Calculated properties

amorphous gallium zinc oxide with an atomic Ga:Zn ratio of 1:2, H atom (of a hydroxyl; nearest O at 0.979 and 1.85 Å; its O has Ga at 1.90 Å (which has 4 O), Ga at 2.24 Å (5 O), Zn at 2.28 Å (4 O)) at interstitial H (charge +1; as a hydroxyl; nearest metals Ga at 2.4 Å, Zn at 2.5 Å, Zn at 2.5 Å, Zn at 2.7 Å and Zn at 2.7 Å); HSE06 on r²SCAN geometries (remark: such values missed their lab check, which had only other elements; a learned potential made the glass; includes a lasting rearrangement of the glass); quadrupole coupling C_Q of ²H: 0.248 MHz; field-gradient asymmetry η: 0.06